Simulation summary

Within DFT-r2SCAN, Nb3Ru in Pm-3n, no. 223 is found to have a superconducting temperature at other mu star (0.10) of 3.2 K and a superconducting temperature at other mu star (0.16) of 1.1 K.